Simulation summary

| crystal | symmetry | functional | remark | energy of mixing ΔE_mix (reference states: MnAl and MnZn, both in space group Pm-3m) [meV/atom] |
|---|---|---|---|---|
| Mn2AlZn | P4/mmm, #123 | rSCAN | doubtful | 9.572 |